HSE06 gives Sr2Ca4SeTe5 (space group C2/m) a computed band gap of 2.38 eV.

HSEsol predicts that the (110) facet of tetragonal Au2 Y3 Zn1 (space group P4/mmm, #123) (12.6 Å film) has a computed band gap of 0.00 eV.

HSE06 gives monoclinic Br6 Hf1 Sn1 (space group C2/m, #12) a computed band gap of 3.05 eV.

HISS gives orthorhombic Al1 Co2 Ti1 (space group Imm2, #44) a computed band gap of 0.00 eV.

HSE06 gives the (110) facet of monoclinic Ag1 Au4 (space group C2/m, #12) (6.9 Å film) a computed band gap of 0.00 eV.

HSE06 predicts that the (10-10) surface of Ta2Fe3Co (space group P63/mmc) (12.2 Å film) has a computed band gap of 0.00 eV.

HSE06 predicts that CaLa2Pd (space group Pnma) has a computed band gap of 0.00 eV.

rVV10 gives a two-dimensional structure of orthorhombic S4 Sn1 V1 (space group Pmn21, #31) (2 layers) (remark: doubtful: the cells may differ in a second way, such as a distortion that only some of them made, so their differences needn't come from the stated change) a computed band gap of 0.00 eV.

mBEEF gives the (010) surface of Sc6Zn5Sn (space group Cmmm) (21.3 Å film) a computed band gap of 0.00 eV.

LDA predicts that the (001) surface of TiGa (space group I41/amd) (4.8 Å film) has a computed band gap of 0.00 eV.

HISS gives the (11-20) facet of trigonal C2 Hf1 S2 Sc3 (space group P3m1, #156) (5.1 Å film) a computed band gap of 0.00 eV.

r²SCAN predicts that the (010) facet of monoclinic Cd2 Pb2 S3 Te1 (space group Cm, #8) (10.2 Å film) (remark: doubtful: the cells may differ in a second way, such as a distortion that only some of them made, so their differences needn't come from the stated change) has a computed band gap of 1.31 eV.

WC gives tetragonal Ba1 Cr2 O8 Pb1 (space group I-4, #82) a computed band gap of 2.40 eV.

r²SCAN+D3(BJ)-ATM predicts that monoclinic Hf3 O11 Sr4 Ti1 (space group Pm, #6) has a computed band gap of 0.00 eV.

WC predicts that the (10-10) facet of stage-1 LiC6 (11.2 Å film) has a computed band gap of 0.00 eV. In experiments on bulk LiC6 (P6/mmm), the band gap is 0 eV (a metal, no gap).

TPSSh predicts that orthorhombic Bi2 Ca2 O7 (space group Imma, #74) has a computed band gap of 1.55 eV.

HSE06 predicts that HfFe5 (space group F-43m) has a computed band gap of 0.00 eV.

r²SCAN gives tetragonal As2 Si2 Ta1 V1 (space group P4mm, #99) a computed band gap of 0.00 eV.

r²SCAN predicts that the (100) facet of tetragonal Nb6 Pt1 W1 (space group I4/mmm, #139) (9.2 Å film) has a computed band gap of 0.00 eV.

HISS predicts that the (11-20) facet of rhombohedral B1 Ga4 P5 (space group R3m, #160) (5.6 Å film) has a computed band gap of 0.89 eV.

HISS+SOC predicts that the (10-10) facet of hexagonal Co1 Ir1 Ta1 (space group P63/mmc, #194) (14.6 Å film) has a computed band gap of 0.00 eV.

r²SCAN+SOC gives orthorhombic As1 Sb1 Si1 Zn1 (space group I212121, #24) a computed band gap of 0.54 eV.

PBEsol+D3 gives the (100) facet of tetragonal Au1 Cu2 Zn1 (space group I4/mmm, #139) (7.5 Å film) a computed band gap of 0.00 eV.

HISS gives trigonal Cu2 Ge1 Sn1 Y2 (space group P3m1, #156) a computed band gap of 0.00 eV.